{"formula": "Hf5MnRh4", "sg": "P4/mmm, No. 123", "xc": "MACE-MPA-0 (machine-learned potential)", "formation energy [eV per atom]": -0.77}
{"formula": "Y8O5N", "sg": "C222, No. 21", "xc": "MACE-MPA-0 (machine-learned potential)", "shear modulus (Hill average) [GPa]": 60.92, "Young's modulus (Hill average) [GPa]": 154.3, "highest zone-centre vibration of the computed cell [cm⁻¹]": 394.9, "energy of mixing from Y4N3 and Y4O3 in the I4/mmm structure [meV/atom]": -15.07, "Poisson's ratio (Hill average)": 0.266, "longitudinal speed of sound in a polycrystal [km/s]": 5.769}